Simulation summary

Tl$_{2}$SiTe$_{4}$ (space group Pnma) was studied in r2SCAN+rVV10, where its density equals 6.75 g/cm³, its energy above competing phases equals 24 meV/atom and its cohesive energy equals 3.00 eV/atom.